Relaxed structures from a DFT study of these cases:
- a parallel bilayer of WSi2N4 in AbBcBbA BcCaCcB stacking; at +4% biaxial strain, sites lettered from the bottom, anions in capitals
- a parallel bilayer of WSi2N4 midway between AbBcBbA BcCaCcB and AbBcBbA CaAbAaC stacking; at +4% biaxial strain, sites lettered from the bottom, anions in capitals
- a parallel bilayer of WSi2N4 in AbBcBbA AbBcBbA stacking; at +4% biaxial strain, sites lettered from the bottom, anions in capitals
- a parallel bilayer of WSi2N4 sliding from AbBcBbA BcCaCcB to AbBcBbA CaAbAaC stacking; at +4% biaxial strain, sites lettered from the bottom, anions in capitals
- a parallel bilayer of WSi2N4 with its upper layer shifted 1/6 of the cell's long diagonal from AbBcBbA AbBcBbA stacking; at +4% biaxial strain, sites lettered from the bottom, anions in capitals
- a parallel bilayer of WSi2N4 with its upper layer shifted 5/12 of the cell's long diagonal from AbBcBbA AbBcBbA stacking; at +4% biaxial strain, sites lettered from the bottom, anions in capitals

They can include metastable forms, forms that only their symmetry keeps from distorting, and reference structures, such as a clean host or a free molecule. Many lattices were held, and may come from another functional.

A free-standing sheet (8 N, 4 Si and 2 W atoms), relaxed in r2SCAN+rVV10:
14
Lattice="2.6076 -1.5055 0 2.6076 1.5055 0 0 0 31" pbc="T T F"
N 0 0 6.889
Si 1.738 0 7.34
N 1.738 0 9.08
W 3.477 0 10.303
N 1.738 0 11.525
Si 1.738 0 13.266
N 0 0 13.714
N 0 0 17.286
Si 1.738 0 17.734
N 1.738 0 19.475
W 3.477 0 20.697
N 1.738 0 21.92
Si 1.738 0 23.66
N 0 0 24.111

A free-standing sheet (8 N, 4 Si and 2 W atoms), relaxed in r2SCAN+rVV10 with the layers' lateral shift held:
14
Lattice="2.6076 -1.5055 0 2.6076 1.5055 0 0 0 31" pbc="T T F"
N 0.011 0 7.029
Si 1.749 0 7.479
N 1.743 0 9.219
W 3.479 0 10.442
N 1.738 0 11.665
Si 1.725 0 13.405
N 5.2 0 13.853
N 0.884 0 17.147
Si 2.62 0 17.595
N 2.608 0 19.335
W 4.344 0 20.558
N 2.603 0 21.781
Si 2.597 0 23.521
N 0.859 0 23.971

A free-standing sheet (8 N, 4 Si and 2 W atoms), relaxed in r2SCAN+rVV10:
14
Lattice="2.6076 -1.5055 0 2.6076 1.5055 0 0 0 31" pbc="T T F"
N 0 0 7.191
Si 1.738 0 7.641
N 1.738 0 9.381
W 3.477 0 10.604
N 1.738 0 11.826
Si 1.738 0 13.567
N 0 0 14.013
N 1.738 0 16.986
Si 3.477 0 17.434
N 3.477 0 19.174
W 0 0 20.396
N 3.477 0 21.619
Si 3.477 0 23.36
N 1.738 0 23.81

A free-standing sheet (8 N, 4 Si and 2 W atoms), relaxed in r2SCAN+rVV10 with the layers' lateral shift held:
14
Lattice="2.6076 -1.5055 0 2.6076 1.5055 0 0 0 31" pbc="T T F"
N 5.21 0 7.162
Si 1.734 0 7.612
N 1.736 0 9.353
W 3.475 0 10.576
N 1.738 0 11.798
Si 1.745 0 13.539
N 0.007 0 13.985
N 2.167 0 17.014
Si 3.907 0 17.462
N 3.911 0 19.202
W 0.435 0 20.424
N 3.913 0 21.647
Si 3.916 0 23.388
N 2.177 0 23.838

A free-standing sheet (8 N, 4 Si and 2 W atoms), relaxed in r2SCAN+rVV10 with the layers' lateral shift held:
14
Lattice="2.6076 -1.5055 0 2.6076 1.5055 0 0 0 31" pbc="T T F"
N 0 0 7.14
Si 1.738 0 7.59
N 1.738 0 9.331
W 3.476 0 10.554
N 1.738 0 11.776
Si 1.74 0 13.516
N 0 0 13.963
N 2.608 0 17.037
Si 4.348 0 17.484
N 4.345 0 19.224
W 0.869 0 20.446
N 4.346 0 21.669
Si 4.346 0 23.41
N 2.607 0 23.86

A free-standing sheet (4 N, 2 Si and 1 W atoms), relaxed in r2SCAN+rVV10:
7
Lattice="2.6076 -1.5055 0 2.6076 1.5055 0 0 0 31" pbc="T T F"
N 0 0 12.087
Si 1.738 0 12.537
N 1.738 0 14.277
W 3.477 0 15.5
N 1.738 0 16.723
Si 1.738 0 18.463
N 0 0 18.913

A free-standing sheet (4 N, 2 Si and 1 W atoms), relaxed in r2SCAN+rVV10:
7
Lattice="2.5893 -1.5055 0 2.5893 1.5055 0 0 0 21" pbc="T T F"
N 5.174 0 7.081
Si 1.724 0 7.535
N 1.73 0 9.275
W 3.457 0 10.5
N 1.73 0 11.725
Si 1.724 0 13.465
N 5.174 0 13.919

A free-standing sheet (4 N, 2 Si and 1 W atoms), relaxed in r2SCAN+rVV10:
7
Lattice="2.6258 -1.5055 0 2.6258 1.5055 0 0 0 21" pbc="T T F"
N 0.004 0 7.092
Si 1.752 0 7.539
N 1.747 0 9.28
W 3.496 0 10.5
N 1.747 0 11.72
Si 1.752 0 13.461
N 0.004 0 13.908

A free-standing sheet (8 N, 4 Si and 2 W atoms), relaxed in rev-vdW-DF2:
14
Lattice="2.6199 -1.5126 0 2.6199 1.5126 0 0 0 31" pbc="T T F"
N 0 0 6.863
Si 1.747 0 7.317
N 1.747 0 9.068
W 3.493 0 10.29
N 1.747 0 11.512
Si 1.747 0 13.264
N 0 0 13.717
N 0 0 17.283
Si 1.747 0 17.736
N 1.747 0 19.488
W 3.493 0 20.71
N 1.747 0 21.932
Si 1.747 0 23.683
N 0 0 24.137

A free-standing sheet (8 N, 4 Si and 2 W atoms), relaxed in rev-vdW-DF2 with the layers' lateral shift held:
14
Lattice="2.6199 -1.5126 0 2.6199 1.5126 0 0 0 31" pbc="T T F"
N 0.011 0 6.997
Si 1.757 0 7.451
N 1.752 0 9.203
W 3.496 0 10.425
N 1.746 0 11.647
Si 1.733 0 13.399
N 5.225 0 13.851
N 0.888 0 17.148
Si 2.632 0 17.601
N 2.621 0 19.353
W 4.364 0 20.575
N 2.615 0 21.797
Si 2.61 0 23.549
N 0.863 0 24.003

A free-standing sheet (8 N, 4 Si and 2 W atoms), relaxed in rev-vdW-DF2:
14
Lattice="2.6199 -1.5126 0 2.6199 1.5126 0 0 0 31" pbc="T T F"
N 0 0 7.162
Si 1.747 0 7.616
N 1.747 0 9.368
W 3.493 0 10.59
N 1.747 0 11.812
Si 1.747 0 13.563
N 0 0 14.014
N 1.747 0 16.984
Si 3.493 0 17.437
N 3.493 0 19.189
W 0 0 20.41
N 3.493 0 21.633
Si 3.493 0 23.384
N 1.747 0 23.838

A free-standing sheet (8 N, 4 Si and 2 W atoms), relaxed in rev-vdW-DF2 with the layers' lateral shift held:
14
Lattice="2.6199 -1.5126 0 2.6199 1.5126 0 0 0 31" pbc="T T F"
N 5.235 0 7.133
Si 1.742 0 7.587
N 1.744 0 9.339
W 3.492 0 10.561
N 1.746 0 11.783
Si 1.753 0 13.534
N 0.007 0 13.986
N 2.177 0 17.013
Si 3.926 0 17.466
N 3.929 0 19.217
W 0.437 0 20.439
N 3.932 0 21.662
Si 3.934 0 23.413
N 2.187 0 23.867

A free-standing sheet (8 N, 4 Si and 2 W atoms), relaxed in rev-vdW-DF2 with the layers' lateral shift held:
14
Lattice="2.6199 -1.5126 0 2.6199 1.5126 0 0 0 31" pbc="T T F"
N 0 0 7.108
Si 1.746 0 7.562
N 1.746 0 9.314
W 3.493 0 10.536
N 1.746 0 11.758
Si 1.748 0 13.51
N 0.001 0 13.962
N 2.62 0 17.038
Si 4.368 0 17.49
N 4.366 0 19.242
W 0.873 0 20.464
N 4.366 0 21.686
Si 4.366 0 23.438
N 2.619 0 23.892

A free-standing sheet (4 N, 2 Si and 1 W atoms), relaxed in rev-vdW-DF2:
7
Lattice="2.6199 -1.5126 0 2.6199 1.5126 0 0 0 31" pbc="T T F"
N 0 0 12.072
Si 1.747 0 12.526
N 1.747 0 14.278
W 3.493 0 15.5
N 1.747 0 16.722
Si 1.747 0 18.474
N 0 0 18.928

A free-standing sheet (4 N, 2 Si and 1 W atoms), relaxed in rev-vdW-DF2:
7
Lattice="2.6016 -1.5126 0 2.6016 1.5126 0 0 0 21" pbc="T T F"
N 5.199 0 7.066
Si 1.733 0 7.524
N 1.738 0 9.275
W 3.474 0 10.5
N 1.738 0 11.725
Si 1.733 0 13.476
N 5.199 0 13.934

A free-standing sheet (4 N, 2 Si and 1 W atoms), relaxed in rev-vdW-DF2:
7
Lattice="2.6383 -1.5126 0 2.6383 1.5126 0 0 0 21" pbc="T T F"
N 0.004 0 7.078
Si 1.761 0 7.528
N 1.755 0 9.281
W 3.513 0 10.5
N 1.755 0 11.719
Si 1.761 0 13.472
N 0.004 0 13.922

A free-standing sheet (8 N, 4 Si and 2 W atoms), relaxed in optB86b-vdW:
14
Lattice="2.6195 -1.5124 0 2.6195 1.5124 0 0 0 31" pbc="T T F"
N 0 0 6.865
Si 1.746 0 7.321
N 1.746 0 9.074
W 3.493 0 10.296
N 1.746 0 11.518
Si 1.746 0 13.27
N 0 0 13.726
N 0 0 17.274
Si 1.746 0 17.73
N 1.746 0 19.482
W 3.493 0 20.704
N 1.746 0 21.926
Si 1.746 0 23.679
N 0 0 24.135

A free-standing sheet (8 N, 4 Si and 2 W atoms), relaxed in optB86b-vdW with the layers' lateral shift held:
14
Lattice="2.6195 -1.5124 0 2.6195 1.5124 0 0 0 31" pbc="T T F"
N 0.011 0 6.999
Si 1.757 0 7.455
N 1.751 0 9.207
W 3.495 0 10.429
N 1.746 0 11.651
Si 1.732 0 13.403
N 5.224 0 13.858
N 0.888 0 17.141
Si 2.632 0 17.597
N 2.62 0 19.349
W 4.363 0 20.571
N 2.615 0 21.793
Si 2.609 0 23.545
N 0.863 0 24.001

A free-standing sheet (8 N, 4 Si and 2 W atoms), relaxed in optB86b-vdW:
14
Lattice="2.6195 -1.5124 0 2.6195 1.5124 0 0 0 31" pbc="T T F"
N 0 0 7.161
Si 1.746 0 7.617
N 1.746 0 9.37
W 3.493 0 10.592
N 1.746 0 11.814
Si 1.746 0 13.566
N 0 0 14.019
N 1.746 0 16.979
Si 3.493 0 17.434
N 3.493 0 19.186
W 0 0 20.408
N 3.493 0 21.631
Si 3.493 0 23.383
N 1.746 0 23.839

A free-standing sheet (8 N, 4 Si and 2 W atoms), relaxed in optB86b-vdW with the layers' lateral shift held:
14
Lattice="2.6195 -1.5124 0 2.6195 1.5124 0 0 0 31" pbc="T T F"
N 5.234 0 7.133
Si 1.741 0 7.589
N 1.744 0 9.341
W 3.491 0 10.563
N 1.746 0 11.785
Si 1.753 0 13.538
N 0.007 0 13.991
N 2.177 0 17.008
Si 3.925 0 17.463
N 3.929 0 19.215
W 0.437 0 20.437
N 3.931 0 21.659
Si 3.934 0 23.411
N 2.187 0 23.867

A free-standing sheet (8 N, 4 Si and 2 W atoms), relaxed in optB86b-vdW with the layers' lateral shift held:
14
Lattice="2.6195 -1.5124 0 2.6195 1.5124 0 0 0 31" pbc="T T F"
N 0 0 7.108
Si 1.746 0 7.564
N 1.746 0 9.317
W 3.492 0 10.539
N 1.746 0 11.761
Si 1.748 0 13.513
N 0.001 0 13.967
N 2.62 0 17.033
Si 4.368 0 17.487
N 4.365 0 19.239
W 0.873 0 20.461
N 4.365 0 21.683
Si 4.365 0 23.436
N 2.619 0 23.892

A free-standing sheet (4 N, 2 Si and 1 W atoms), relaxed in optB86b-vdW:
7
Lattice="2.6195 -1.5124 0 2.6195 1.5124 0 0 0 31" pbc="T T F"
N 0 0 12.07
Si 1.746 0 12.526
N 1.746 0 14.278
W 3.493 0 15.5
N 1.746 0 16.722
Si 1.746 0 18.474
N 0 0 18.93

A free-standing sheet (4 N, 2 Si and 1 W atoms), relaxed in optB86b-vdW:
7
Lattice="2.6012 -1.5124 0 2.6012 1.5124 0 0 0 21" pbc="T T F"
N 5.198 0 7.064
Si 1.732 0 7.523
N 1.738 0 9.275
W 3.473 0 10.5
N 1.738 0 11.725
Si 1.732 0 13.477
N 5.198 0 13.936

A free-standing sheet (4 N, 2 Si and 1 W atoms), relaxed in optB86b-vdW:
7
Lattice="2.6378 -1.5124 0 2.6378 1.5124 0 0 0 21" pbc="T T F"
N 0.004 0 7.075
Si 1.76 0 7.528
N 1.755 0 9.281
W 3.512 0 10.5
N 1.755 0 11.719
Si 1.76 0 13.472
N 0.004 0 13.925

A free-standing sheet (8 N, 4 Si and 2 W atoms), relaxed in LDA:
14
Lattice="2.5984 -1.5002 0 2.5984 1.5002 0 0 0 31" pbc="T T F"
N 0 0 6.859
Si 1.732 0 7.304
N 1.732 0 9.043
W 3.464 0 10.25
N 1.732 0 11.457
Si 1.732 0 13.196
N 0 0 13.64
N 0 0 17.36
Si 1.732 0 17.804
N 1.732 0 19.543
W 3.464 0 20.75
N 1.732 0 21.957
Si 1.732 0 23.696
N 0 0 24.141

A free-standing sheet (8 N, 4 Si and 2 W atoms), relaxed in LDA with the layers' lateral shift held:
14
Lattice="2.5984 -1.5002 0 2.5984 1.5002 0 0 0 31" pbc="T T F"
N 0.008 0 7.037
Si 1.74 0 7.482
N 1.736 0 9.221
W 3.466 0 10.428
N 1.732 0 11.635
Si 1.723 0 13.374
N 5.186 0 13.818
N 0.877 0 17.182
Si 2.607 0 17.626
N 2.599 0 19.365
W 4.329 0 20.572
N 2.595 0 21.779
Si 2.591 0 23.518
N 0.859 0 23.963

A free-standing sheet (8 N, 4 Si and 2 W atoms), relaxed in LDA:
14
Lattice="2.5984 -1.5002 0 2.5984 1.5002 0 0 0 31" pbc="T T F"
N 0 0 7.249
Si 1.732 0 7.694
N 1.732 0 9.433
W 3.464 0 10.64
N 1.732 0 11.847
Si 1.732 0 13.586
N 0 0 14.027
N 1.732 0 16.971
Si 3.464 0 17.415
N 3.464 0 19.154
W 0 0 20.361
N 3.464 0 21.568
Si 3.464 0 23.306
N 1.732 0 23.752

A free-standing sheet (8 N, 4 Si and 2 W atoms), relaxed in LDA with the layers' lateral shift held:
14
Lattice="2.5984 -1.5002 0 2.5984 1.5002 0 0 0 31" pbc="T T F"
N 5.192 0 7.213
Si 1.728 0 7.658
N 1.73 0 9.397
W 3.463 0 10.604
N 1.732 0 11.811
Si 1.739 0 13.55
N 0.006 0 13.992
N 2.16 0 17.007
Si 3.894 0 17.451
N 3.897 0 19.189
W 0.434 0 20.396
N 3.899 0 21.603
Si 3.901 0 23.342
N 2.169 0 23.787

A free-standing sheet (8 N, 4 Si and 2 W atoms), relaxed in LDA with the layers' lateral shift held:
14
Lattice="2.5984 -1.5002 0 2.5984 1.5002 0 0 0 31" pbc="T T F"
N 0 0 7.181
Si 1.732 0 7.626
N 1.732 0 9.365
W 3.464 0 10.572
N 1.732 0 11.779
Si 1.734 0 13.518
N 0.001 0 13.961
N 2.599 0 17.039
Si 4.332 0 17.482
N 4.33 0 19.221
W 0.866 0 20.428
N 4.33 0 21.635
Si 4.33 0 23.374
N 2.598 0 23.819

A free-standing sheet (4 N, 2 Si and 1 W atoms), relaxed in LDA:
7
Lattice="2.5984 -1.5002 0 2.5984 1.5002 0 0 0 31" pbc="T T F"
N 0 0 12.109
Si 1.732 0 12.554
N 1.732 0 14.293
W 3.464 0 15.5
N 1.732 0 16.707
Si 1.732 0 18.446
N 0 0 18.891

A free-standing sheet (4 N, 2 Si and 1 W atoms), relaxed in LDA:
7
Lattice="2.5802 -1.5002 0 2.5802 1.5002 0 0 0 21" pbc="T T F"
N 5.156 0 7.103
Si 1.718 0 7.552
N 1.724 0 9.29
W 3.446 0 10.5
N 1.724 0 11.71
Si 1.718 0 13.448
N 5.156 0 13.897

A free-standing sheet (4 N, 2 Si and 1 W atoms), relaxed in LDA:
7
Lattice="2.6165 -1.5002 0 2.6165 1.5002 0 0 0 21" pbc="T T F"
N 0.004 0 7.115
Si 1.746 0 7.556
N 1.741 0 9.296
W 3.484 0 10.5
N 1.741 0 11.704
Si 1.746 0 13.444
N 0.004 0 13.885

A free-standing sheet (8 N, 4 Si and 2 W atoms), relaxed in r2SCAN+rVV10 with the layers' lateral shift held:
14
Lattice="2.6076 -1.5055 0 2.6076 1.5055 0 0 0 31" pbc="T T F"
N 2.607 1.494 7.097
Si 1.738 -0.011 7.547
N 1.738 -0.006 9.288
W 3.476 -0.003 10.511
N 1.738 0.001 11.733
Si 1.74 0.014 13.474
N 2.608 -1.489 13.921
N 2.608 0.36 17.079
Si 4.347 0.362 17.526
N 4.346 0.375 19.267
W 0.869 0.379 20.489
N 4.346 0.382 21.712
Si 4.346 0.388 23.453
N 2.607 0.388 23.903
